Computed values

Compound; Space group; Case; Method; Remark; Theoretical minimum direct energy gap [eV]
GaBNAs; P-6m2, No. 187; under 2 GPa; HSE06+D3(BJ); doubtful: the gap is so narrow that the bands may be crossed or inverted; 0.437